Q: What does DFT (r2SCAN) give for FeSi3Th2 (P6/mmm)?
A: The net magnetization is 0.00 μB per atom.

Q: What does r2SCAN+rVV10 give for AsN3O4Y2 (P-1)?
A: The net magnetization is 0.00 μB per atom.

Q: What does DFT (r2SCAN) give for ScZr5 (P-62m)?
A: The net magnetization is 0.00 μB per atom.

Q: What does r2SCAN+D4 give for rhombohedral SbI3 (R-3)?
A: The net magnetization is 0.00 μB per atom.